Simulation summary

DFT-PBEsol gives Au substituting for Cd (site 5 of 8) in Cd8Zn4Se5S3Te4 in P1 (12.5% Au) a unit cell dimension a of 8.051 Å, a b-axis lattice constant of 8.343 Å, a c-axis length of 11.05 Å, a doped-site bond distance d$_{avg}$, averaged over the 4 nearest neighbours of 2.619 Å and a change in cell volume per atom of -1.320 %.
DFT-PBEsol predicts that Bi substituting for Ge in CeCu2Ge2 in I4/mmm (10% Bi) has a unit cell dimension a of 4.138 Å, a c-axis length of 10.18 Å, a doped-site bond distance d$_{avg}$, averaged over the 5 nearest neighbours of 2.678 Å and a change in cell volume per atom of 3.471 %.
DFT-PBE gives P substituting for N (site 2 of 2) in HfTi2N3 in Immm (16.7% P) a unit cell dimension a of 3.137 Å, a b-axis lattice constant of 4.579 Å, a c-axis length of 9.597 Å, a doped-site bond distance d$_{avg}$, averaged over the 6 nearest neighbours of 2.433 Å and a change in cell volume per atom of 10.66 %.
DFT-r2SCAN gives $\mathrm{Ge_{B}}$ (site 2 of 2) in trigonal Al$_{2}$BAs$_{3}$ in P3m1 (substituted fraction x = 1/6) a unit cell dimension a of 3.845 Å, a c-axis length of 19.12 Å, a doped-site bond distance d$_{avg}$, averaged over the 4 nearest neighbours of 2.613 Å and a change in cell volume per atom of 2.660 %.
DFT (LDA) gives $\mathrm{Co_{Ni}}$ in cubic NbNiSi in F-43m (Co doping level: 12.5%) a unit cell dimension a of 5.573 Å, a doped-site bond distance d$_{avg}$, averaged over the 8 nearest neighbours of 2.397 Å and a change in cell volume per atom of -0.269 %.
DFT-PBEsol predicts that Fe2CoNi in Cmcm has a unit cell dimension a of 5.275 Å, a b-axis lattice constant of 8.202 Å, a c-axis length of 4.046 Å, a density ρ of 8.700 g/cc, an average nearest-neighbor distance of 2.387 Å and a minimum atomic pair distance r$_{min}$ of 2.381 Å.
DFT-PBE predicts that $\mathrm{Al_{Hg}}$ (site 1 of 2) in trigonal Hg$_{2}$Mg$_{2}$S$_{3}$Se in P3m1 (Al doping level: 25%) has a unit cell dimension a of 4.176 Å, a c-axis length of 13.44 Å, a doped-site bond distance d$_{avg}$, averaged over the 4 nearest neighbours of 2.427 Å and a change in cell volume per atom of -2.188 %.
DFT-r2SCAN gives $\mathrm{B_{C}}$ in rhombohedral cobalt carbonate (CoCO$_{3}$) in R-3c (B doping level: 25%) (remark: not the ground state) a unit cell dimension a of 4.640 Å, a c-axis length of 14.69 Å, a doped-site bond distance d$_{avg}$, averaged over the 3 nearest neighbours of 1.372 Å and a change in cell volume per atom of -1.295 %.
DFT-PBEsol gives $\mathrm{Pt_{Co}}$ in tetragonal CoNiAl$_{2}$ in P4/mmm (Pt doping level: 25%) a unit cell dimension a of 2.875 Å, a c-axis length of 5.766 Å, a doped-site bond distance d$_{avg}$, averaged over the 8 nearest neighbours of 2.559 Å and a change in cell volume per atom of 3.652 %.
DFT-PBEsol predicts that orthorhombic hafnium silicate (HfSiO$_{4}$) in Cmmm has a unit cell dimension a of 6.343 Å, a b-axis lattice constant of 6.516 Å and a c-axis length of 2.946 Å.
DFT-PBE predicts that $\mathrm{Y_{Ca}}$ in orthorhombic cesium calcium chloride (CsCaCl$_{3}$) in Cmmm (25% Y-doped, at a (110) biaxial strain of -1.5% (ordered structure's axes)) has a unit cell dimension a of 7.613 Å, a b-axis lattice constant of 7.833 Å, a c-axis length of 5.383 Å, a doped-site bond distance d$_{avg}$, averaged over the 6 nearest neighbours of 2.708 Å and a change in cell volume per atom of 0.183 %.
DFT-PBE predicts that rhombohedral Li$_{2}$TaNbO$_{6}$ in R3 has a unit cell dimension a of 5.184 Å and a c-axis length of 13.95 Å.
DFT-r2SCAN gives a sheet of Ge2Sb2Se5 a unit cell dimension a of 4.009 Å and an out-of-plane distance between the outermost atoms of 13.35 Å.
DFT-PBEsol predicts that orthorhombic FeNiB in Fmmm has a unit cell dimension a of 4.150 Å, a b-axis lattice constant of 6.974 Å, a c-axis length of 7.157 Å, a density ρ of 8.040 g/cc, an average nearest-neighbor distance of 2.112 Å and a minimum atomic pair distance r$_{min}$ of 2.075 Å.
DFT-PBEsol gives monoclinic InGa$_{2}$AlO$_{6}$ in Cm a unit cell dimension a of 12.42 Å, a b-axis lattice constant of 3.095 Å and a c-axis length of 5.919 Å.
DFT-PBE predicts that $\mathrm{Al_{Zn}}$ (site 2 of 2) in 4H-zinc sulfide (Al doping level: 6.25%) has a unit cell dimension a of 3.870 Å, a c-axis length of 12.60 Å, a doped-site bond distance d$_{avg}$, averaged over the 4 nearest neighbours of 2.314 Å and a change in cell volume per atom of 1.357 %.